Computed values

[r2SCAN+rVV10] otherwise hydrogen-terminated Si(001) 2x1 surface, reaction SiCl4(g) → SiCl3* + Cl* (dissociative adsorption; SiCl3 goes to the Ge atom and Cl to the Si atom) at neighbouring atoms of two dimers in one row (bare Si and bare Ge), lateral cell area of 2.36 nm² (remark: not checked against measurements): adsorption energy prior to reaction, negative for binding = -0.34 eV, reaction energy from separated reactants to product = -2.45 eV
[RPBE//r2SCAN+rVV10] otherwise H-covered Si(110), reaction Si3H8(g) → Si2H5* + SiH3* (dissociative adsorption) at two top atoms that surface each other across a trough (bare Si and bare Si), 1.25 nm² cell (remark: not checked against measurements): adsorption energy prior to reaction, negative for binding = 0.38 eV, reaction energy from separated reactants to product = -1.48 eV
[HSE06-D3(BJ)//r2SCAN+rVV10 with a CCSD(T) cluster correction] otherwise H-terminated Ge(110), reaction SbH3(g) → SbH2* + H* (dissociative adsorption) at two bonded surface atoms (bare Ge and bare Ge), lateral cell area of 1.36 nm² (remark: not checked against measurements): adsorption energy prior to reaction, negative for binding = -0.78 eV, reaction energy from separated reactants to product = -2.26 eV
[r2SCAN+rVV10] SiO2(101) surface (α-cristobalite) bearing 4.9 OH/nm² as single silanols, reaction O-SiMe3* + H2O → O-H* + SiMe3(OH) (inhibitor's displacement; following O-H* + SiMe3(NMe2) → O-SiMe3* + HNMe2; the grafted Si is bonded to one O of the surface), lateral cell area of 1.63 nm² (remark: not checked against measurements): adsorption energy prior to reaction, negative for binding = -0.69 eV, net reaction energy including product desorption, from separated reactants to separated products = 0.48 eV, energy of the adsorbed products relative to the separated reactants, before desorption = -0.43 eV, desorption energy of the gas-phase product = 0.91 eV